First-principles data

* GaAl2Sb3 [I-4m2], -1% [001] uniaxial strain: GGA-PBEsol hole mass (harmonic mean over directions) 0.118 m_e, energy relative to the unstrained cell 0.504 meV/atom, uniaxial stress, positive in tension -0.535 GPa
* SnGePCl, 2D slab: GGA-PBE (remark: doubtful) hole mass (harmonic mean over directions) 0.466 m_e
* MgZn4S5 [R3m], (0001) plane strained biaxially by +3%, remaining dimensions unchanged: PBE+D3 hole mass (harmonic mean over directions) 0.481 m_e
* GeSn3O4 [Cm], at 2 gigapascals: rev-vdW-DF2 hole mass (harmonic mean over directions) 1.040 m_e
* Ca3Sc2N4 [C2/c]: GGA-PBE hole mass (harmonic mean over directions) 1.571 m_e
* MgSiO3 [R32]: PBE+D3(BJ) (remark: doubtful) hole mass (harmonic mean over directions) 2.674 m_e
* Mo2S3Se, sheet, +2% biaxial strain in its plane: GGA-PBE hole mass (harmonic mean over directions) 2.180 m_e, energy relative to the unstrained cell 10.50 meV/atom, mean in-plane stress, positive in tension 2.875 N/m
* In3B5N8 [C2]: BLYP (remark: doubtful) hole mass (harmonic mean over directions) 2.285 m_e
* V2MoO8, 2D slab, uniaxial Δa/a_0 = -0.5%, with a the shortest lattice vector: GGA-PBEsol hole mass (harmonic mean over directions) 7.690 m_e
* Zr2TiGeO8 [Cm]: r²SCAN (remark: doubtful) hole mass (harmonic mean over directions) 3.152 m_e
* GeSi2 [P-3m1], +1.2% [1-100] uniaxial strain: GFN1-xTB (tight binding) hole mass (harmonic mean over directions) 0.229 m_e, energy relative to the unstrained cell 1.114 meV/atom, uniaxial stress, positive in tension 1.327 GPa
* B2 rubidium chloride, (110) plane strained biaxially by +1%, remaining dimensions unchanged: GGA-PBE (remark: doubtful) hole mass (harmonic mean over directions) 1.486 m_e